DFT results

PbCdCoO4 (space group Imma) | r²SCAN+U | Co 3d orbital occupancy per atom 7.2 | occupied Co 3d band centre relative to the VBM -2.42 eV | O 2p orbital occupancy per atom 5.1 | occupied O 2p band centre relative to the VBM -2.81 eV
SrBiMnFeO6 (space group R3) | r²SCAN+U | Bi 6s orbital occupancy per atom 1.8 | occupied Bi 6s band centre relative to the VBM -8.51 eV | Bi 6p orbital occupancy per atom 1.3 | occupied Bi 6p band centre relative to the VBM -3.63 eV | Mn 3d orbital occupancy per atom 4.8 | occupied Mn 3d band centre relative to the VBM -4.02 eV
Na2Mn(PO4)F (space group P21/c) | r²SCAN+U | F 2p orbital occupancy per atom 5.8 | occupied F 2p band centre relative to the VBM -3.98 eV
LuCmV2O8 (space group I-4m2) | DFT-r2SCAN | Cm 5f electron count per atom (filled states) 7.1 | occupied Cm 5f band center relative to the VBM -0.46 eV | V 3d orbital occupancy per atom 2.9 | occupied V 3d band centre relative to the VBM -3.94 eV | O 2p orbital occupancy per atom 4.8 | occupied O 2p band centre relative to the VBM -2.92 eV
Rb3AuBrCl (space group P21/m) | r²SCAN+rVV10 | Cl 3p orbital occupancy per atom 5.8 | occupied Cl 3p band centre relative to the VBM -1.95 eV
ErCrTeO6 (space group P-31c) | r²SCAN+U | Te 5p orbital occupancy per atom 1.2 | occupied Te 5p band centre relative to the VBM -6.18 eV | O 2p orbital occupancy per atom 5.0 | occupied O 2p band centre relative to the VBM -3.27 eV
Pr5Sn3 (space group I4/mcm) | DFT-r2SCAN | Pr 5d orbital occupancy per atom 2.1 | Pr 5d-band center vs. E_F (occupied states) -1.48 eV | Sn 5s orbital occupancy per atom 1.4 | Sn 5s-band center vs. E_F (occupied states) -7.12 eV | Sn 5p orbital occupancy per atom 3.0 | Sn 5p-band center vs. E_F (occupied states) -1.81 eV
AuTaS3 (space group Pnma) | DFT-r2SCAN | Au 5d orbital occupancy per atom 9.5 | occupied Au 5d band centre relative to the VBM -3.98 eV | Ta 5d orbital occupancy per atom 3.6 | S 3p orbital occupancy per atom 4.5 | occupied S 3p band centre relative to the VBM -3.44 eV
Y11Cu4Zn9 (space group Cmmm) | DFT-r2SCAN | Y 4d orbital occupancy per atom 2.5 | Y 4d-band center vs. E_F (occupied states) -1.79 eV | Cu 3d orbital occupancy per atom 9.7 | Cu 3d-band center vs. E_F (occupied states) -3.56 eV | Zn 3d orbital occupancy per atom 9.9 | Zn 3d-band center vs. E_F (occupied states) -7.10 eV
Zr6FeIn2 (space group P-62m) | DFT-r2SCAN | In 5p orbital occupancy per atom 2.5 | In 5p-band center vs. E_F (occupied states) -2.03 eV
CsMgPO4 (space group Pnma) | DFT-r2SCAN | Cs 5p orbital occupancy per atom 6.0 | occupied Cs 5p band centre relative to the VBM -6.45 eV | P 3p orbital occupancy per atom 1.0 | occupied P 3p band centre relative to the VBM -4.64 eV | O 2p orbital occupancy per atom 5.2 | occupied O 2p band centre relative to the VBM -2.35 eV
CsCrF6 (space group R-3m) | r²SCAN+U | Cs 5p orbital occupancy per atom 6.0 | occupied Cs 5p band centre relative to the VBM -4.55 eV | Cr 3d orbital occupancy per atom 3.6 | occupied Cr 3d band centre relative to the VBM -4.44 eV | F 2p orbital occupancy per atom 5.5 | occupied F 2p band centre relative to the VBM -2.82 eV
C8H24O12Si8 (space group R-3) | r²SCAN+rVV10 | O 2p orbital occupancy per atom 5.2 | occupied O 2p band centre relative to the VBM -2.74 eV
MgPd2Zn2Ga2 (space group R-3m) | DFT-r2SCAN | Pd 4d orbital occupancy per atom 9.4 | Pd 4d-band center vs. E_F (occupied states) -3.85 eV | Zn 3d orbital occupancy per atom 10 | Zn 3d-band center vs. E_F (occupied states) -7.64 eV | Ga 4s orbital occupancy per atom 1.4 | Ga 4s-band center vs. E_F (occupied states) -6.82 eV
K2CuPu3O12 (space group P-1) | r²SCAN+U | Pu 5f orbital occupancy per atom 4.8 | occupied Pu 5f band centre relative to the VBM -2.32 eV | O 2p orbital occupancy per atom 4.5 | occupied O 2p band centre relative to the VBM -2.87 eV
BiIn3Te4 (space group Immm) | r²SCAN+rVV10 | In 5p orbital occupancy per atom 1.5 | Te 5s orbital occupancy per atom 1.7 | Te 5s-band center vs. E_F (occupied states) -11.57 eV | Te 5p orbital occupancy per atom 4.3 | Te 5p-band center vs. E_F (occupied states) -3.21 eV
Mg11Pt4In9 (space group Cmmm) | DFT-r2SCAN | Pt 5d orbital occupancy per atom 9.4 | Pt 5d-band center vs. E_F (occupied states) -3.40 eV | In 5s orbital occupancy per atom 1.5 | In 5s-band center vs. E_F (occupied states) -5.63 eV | In 5p orbital occupancy per atom 2.8 | In 5p-band center vs. E_F (occupied states) -3.09 eV
CsMgScTe3 (space group Cmcm) | r²SCAN+rVV10 | Cs 5p orbital occupancy per atom 6.0 | occupied Cs 5p band centre relative to the VBM -8.51 eV | Sc 3d orbital occupancy per atom 1.6 | occupied Sc 3d band centre relative to the VBM -1.91 eV | Te 5s orbital occupancy per atom 1.8 | occupied Te 5s band centre relative to the VBM -10.38 eV
Ca2NiPdSn4 (space group Amm2) | DFT-r2SCAN | Sn 5p orbital occupancy per atom 3.0 | Sn 5p-band center vs. E_F (occupied states) -3.12 eV
La2B3Br (space group P-6m2) | DFT-r2SCAN | Br 4p orbital occupancy per atom 5.3 | Br 4p-band center vs. E_F (occupied states) -6.30 eV
BaPdPtAl5 (space group Imm2) | DFT-r2SCAN | Al 3p orbital occupancy per atom 2.2 | Al 3p-band center vs. E_F (occupied states) -3.24 eV
ZrPt2Zn3 (space group P6/mmm) | DFT-r2SCAN | Zr 4d orbital occupancy per atom 3.1 | Zr 4d-band center vs. E_F (occupied states) -2.26 eV | Pt 5d orbital occupancy per atom 9.2 | Pt 5d-band center vs. E_F (occupied states) -3.70 eV | Zn 3d orbital occupancy per atom 10 | Zn 3d-band center vs. E_F (occupied states) -7.59 eV
CaScTiIr2 (space group I-4m2) | DFT-r2SCAN | Sc 3d orbital occupancy per atom 1.9 | Sc 3d-band center vs. E_F (occupied states) -2.32 eV | Ti 3d orbital occupancy per atom 2.8 | Ti 3d-band center vs. E_F (occupied states) -2.10 eV | Ir 5d orbital occupancy per atom 8.2 | Ir 5d-band center vs. E_F (occupied states) -2.85 eV
La4GeAs2 (space group I-42d) | r²SCAN+rVV10 | La 5d orbital occupancy per atom 2.1 | La 4f orbital occupancy per atom 0.2 | La 4f-band center vs. E_F (occupied states) -1.76 eV | Ge 4s orbital occupancy per atom 1.3 | Ge 4s-band center vs. E_F (occupied states) -7.88 eV | Ge 4p orbital occupancy per atom 2.9
CaAu2F8 (space group I422) | DFT-r2SCAN | Au 5d orbital occupancy per atom 8.6 | occupied Au 5d band centre relative to the VBM -2.76 eV | F 2p orbital occupancy per atom 5.6 | occupied F 2p band centre relative to the VBM -2.95 eV
AuSBr (space group P21/c) | r²SCAN+rVV10 | Au 5d orbital occupancy per atom 9.2 | occupied Au 5d band centre relative to the VBM -4.05 eV | S 3p orbital occupancy per atom 4.4 | occupied S 3p band centre relative to the VBM -3.16 eV | Br 4p orbital occupancy per atom 5.4 | occupied Br 4p band centre relative to the VBM -1.69 eV
CdSb2F12 (space group P-1) | r²SCAN+rVV10 | Cd 4d orbital occupancy per atom 10 | occupied Cd 4d band centre relative to the VBM -4.40 eV | Sb 5s orbital occupancy per atom 0.6 | occupied Sb 5s band centre relative to the VBM -6.80 eV | Sb 5p orbital occupancy per atom 0.8 | occupied Sb 5p band centre relative to the VBM -3.36 eV
Y3BC3 (space group Cmcm) | DFT-r2SCAN | Y 4d orbital occupancy per atom 1.8 | B 2p orbital occupancy per atom 2.3 | C 2p orbital occupancy per atom 3.4 | C 2p-band center vs. E_F (occupied states) -2.56 eV
SrIn6Sn4 (space group P-6m2) | DFT-r2SCAN | Sn 5p orbital occupancy per atom 2.7 | Sn 5p-band center vs. E_F (occupied states) -2.82 eV
TiTa3C2As2 (space group P3m1) | DFT-r2SCAN | Ti 3d orbital occupancy per atom 2.9 | Ti 3d-band center vs. E_F (occupied states) -2.97 eV | Ta 5d orbital occupancy per atom 3.9 | Ta 5d-band center vs. E_F (occupied states) -4.12 eV | C 2p orbital occupancy per atom 3.3 | C 2p-band center vs. E_F (occupied states) -4.88 eV
CePd2Sn3 (space group Pbcm) | DFT-r2SCAN | Sn 5s orbital occupancy per atom 1.4 | Sn 5s-band center vs. E_F (occupied states) -7.44 eV | Sn 5p orbital occupancy per atom 2.6 | Sn 5p-band center vs. E_F (occupied states) -2.96 eV
Y2MgAu4Zn3 (space group P-4m2) | DFT-r2SCAN | Y 4d orbital occupancy per atom 2.2 | Y 4d-band center vs. E_F (occupied states) -2.39 eV | Au 5d orbital occupancy per atom 9.7 | Au 5d-band center vs. E_F (occupied states) -5.05 eV | Zn 3d orbital occupancy per atom 10 | Zn 3d-band center vs. E_F (occupied states) -7.58 eV